At the r2SCAN+U level, Dy<sub>2</sub>Mn<sub>3</sub>Sb<sub>3</sub>O<sub>14</sub> in C2/m shows an atomic volume of 12.1 Å³ per atom. According to r2SCAN, Cr<sub>3</sub>C<sub>6</sub>Te<sub>4</sub> in P-3m1 has an atomic volume of 19.6 Å³ per atom. At the r2SCAN+rVV10 level, Na<sub>7</sub>O<sub>3</sub>(OH) in R3m shows an atomic volume of 13.7 Å³ per atom. At the LAK level, Ba24Ca47Si3P46 in P31m shows an atomic volume of 31.3 Å³ per atom.